Simulation summary

HSE predicts that Ba4Sr3CaBi4 in I-42m has a formation energy from the elements of -0.81 eV per atom. r²SCAN predicts that SnGeSi4N8 in Pm has a CBM effective mass of 0.43 m_0. r²SCAN gives CsKAs₃ (cesium potassium arsenide) in #69 a mh* (harmonic average over directions) of 0.511 m_0. r²SCAN gives Sr₂NiRu₃Ge₄ (strontium nickel ruthenium germanide) in #21 a formation energy from the elements of -0.55 eV per atom.